First-principles data

| crystal | symmetry | case | functional | remark | binding energy of the complex (positive if association is favoured) [eV] |
|---|---|---|---|---|---|
| Cu | Fm-3m | O-S pair (interstitial O and S on Cu's site), 108-site supercell, 3.85 Å apart, sharing 1 host neighbour, O beside 6 Cu | r2SCAN | not checked against measurements | -0.001 |